{"compound": "CaHf2O5", "space_group": "Cmcm, orthorhombic", "system": "+1.5% biaxial strain in the (001) plane, other dimensions held", "method": "MACE-MPA-0 (machine-learned potential)", "E_strain [meV atom⁻¹]": 7.074, "direction-averaged in-plane stress σip (positive for tension) [GPa]": 5.010}
{"compound": "Ti3Ru5RhAl3", "space_group": "P4mm, tetragonal", "system": "+1.5% uniaxial strain along [100]", "method": "PET-OMat-S (machine-learned potential)", "E_strain [meV atom⁻¹]": 2.616, "σ_uniaxial (tensile > 0) [GPa]": 3.887}